hexagonal Co₅CuGe₃ [P6₃/mcm, No. 193] | r²SCAN | volume 11.6 A^3/atom